Compound; Symmetry; System; Theory; Compression modulus [GPa]
Li2InGaS4; I-4; -; MACE-MPA-0 (machine-learned potential); 41
Pb4SnS4Se; R-3m; -; PET-MAD-S 1.6 (machine-learned potential); 54
AuCuGa2O4; P-6m2; -; PBEsol; 172
L21 ZrCu2In; -; at 8 gigapascals; PET-OMAD-S (machine-learned potential); 157
ZnB2O4 (zinc metaborate); C2/c; -; PET-OMat-S (machine-learned potential); 85
Ga4Te3Se; P3m1; -; MACE-MPA-0+D3(BJ) (machine-learned potential); 32
RbLi2BiBr3Cl3; P1; -; PBEsol; 13
ScTiInAl; I4/mmm; -; PET-OMat-S (machine-learned potential); 79